## trigonal Hf5ZrC2N4 (space group P-3m1), neutral Hf vacancy (site 2 of 3), 36-atom cell, from the pure elements
WC results
remark: doubtful: it includes the strain energy of another functional's geometry
energy of formation: 2.72 eV

## cubic Cs2SrCdCl6 (space group Fm-3m), neutral Cs vacancy, 30-atom cell, from the pure elements
DFT-PBEsol results
remark: doubtful
energy of formation: 5.53 eV

## trigonal ZnNbF6 (space group P312), neutral H interstitial defect, 24-atom cell, from the pure elements
MACE-MPA-0 (machine-learned potential) results
energy of formation: 0.81 eV

## Fe4PtPd3 (space group Cmmm), neutral Pd-on-Fe antisite, 32-atom cell, from the pure elements
DFT-PBEsol results
energy of formation: -0.03 eV

## monoclinic Cd8S2Se5Te (space group Cm), neutral Se vacancy (site 2 of 5), 32-atom cell, from the pure elements
r²SCAN+D4 results
remark: doubtful: it includes the strain energy of another functional's geometry
energy of formation: 3.12 eV

## monoclinic Ga6Al2N5P3 (space group Cm), neutral Cu interstitial defect, 32-atom cell, from the pure elements
DFT-r2SCAN results
energy of formation: 2.85 eV

## orthorhombic Mg5Y6Bi (space group Immm), neutral Mg vacancy (site 2 of 3), 24-atom cell, from the pure elements
DFT-HSE06 results
remark: doubtful: it includes the strain energy of another functional's geometry
energy of formation: 1.96 eV

## orthorhombic In5Bi2Te (space group Fmm2), neutral In vacancy (next to 4 In and 1 Te), 32-atom cell, from the pure elements
SevenNet-0 (machine-learned potential) results
energy of formation: 0.21 eV

## InGa3Sb4 (space group Pmm2), neutral Ga-on-Sb antisite (next to 4 Ga), 32-atom cell, from the pure elements
PBEsol+D3 results
remark: doubtful: it includes the strain energy of another functional's geometry
energy of formation: 1.24 eV

## SrCrF4 (space group I4/mcm), neutral Cr-on-Sr antisite, 24-atom cell, from the pure elements
DFT-HSE06 results
energy of formation: 4.97 eV

## tetragonal Li2TlI3 (space group P-4m2), neutral Tl vacancy, 48-atom cell, from the pure elements
r²SCAN+rVV10 results
energy of formation: 2.34 eV

## tetragonal YbBi2O4Br (space group P4/mmm), neutral Bi antisite on the Yb site, 32-atom cell, from the pure elements
SevenNet-l3i5 (machine-learned potential) results
remark: doubtful: the result may have an error that comes from the set-up or the analysis
energy of formation: 2.06 eV

## orthorhombic In5Ga2P5As2 (space group Imm2), neutral In vacancy (site 4 of 5), 28-atom cell, from the pure elements
DFT-PBEsol results
energy of formation: 4.14 eV

## trigonal InGa5As4Sb2 (space group P3m1), neutral Ga vacancy (site 2 of 5), 36-atom cell, from the pure elements
DFT-r2SCAN results
remark: doubtful
energy of formation: 2.22 eV

## rhombohedral Sn3Se4 (space group R-3m), neutral Sn vacancy (site 1 of 2), 28-atom cell, Se-rich
DFT-r2SCAN results
remark: doubtful: it includes the strain energy of another functional's geometry
energy of formation: -0.59 eV

## Ni5GeAs (space group P4/mmm), neutral As interstitial, 28-atom cell, from the pure elements
MS-PBEl results
remark: doubtful: it includes the strain energy of another functional's geometry
energy of formation: 2.38 eV

## rhombohedral CdZn3SnO6 (space group R3m), neutral O vacancy (next to 1 Zn), 33-atom cell, from the pure elements
DFT-PBEsol results
energy of formation: 2.75 eV

## orthorhombic SrCu3O4 (space group Cmmm), neutral Sr antisite on the Cu site (site 2 of 2), 32-atom cell, from the pure elements
MACE-MPA-0 (machine-learned potential) results
energy of formation: -3.58 eV

## cubic MoMn2Co (space group Fm-3m), neutral Mo vacancy, 32-atom cell, from the pure elements
DFT-PBEsol results
remark: doubtful
energy of formation: 2.23 eV

## orthorhombic Cd3S2Se (space group Immm), neutral O interstitial defect, 30-atom cell, from the pure elements
DFT-PBEsol results
energy of formation: -0.93 eV

## tetragonal ordered Mg0.5Zn0.5S (space group P-4m2), neutral He interstitial defect, under +1.5% of biaxial strain in the (001) plane, 32-atom cell, from the pure elements
DFT-PBEsol results
energy of formation: 0.63 eV

## tetragonal LaZr2Ir2 (space group I4/mmm), neutral Zr vacancy, 25-atom cell, from the pure elements
DFT-r2SCAN results
energy of formation: 3.39 eV

## monoclinic CrTiTaC3 (space group Cm), neutral Ta vacancy (site 2 of 2), 24-atom cell, from the pure elements
DFT-HSE06 results
remark: doubtful: it includes the strain energy of another functional's geometry
energy of formation: 8.09 eV

## tetragonal V5RuSi2 (space group P-4m2), neutral Ru vacancy, 32-atom cell, from the pure elements
DFT (LDA) results
remark: doubtful: it includes the strain energy of another functional's geometry
energy of formation: 4.06 eV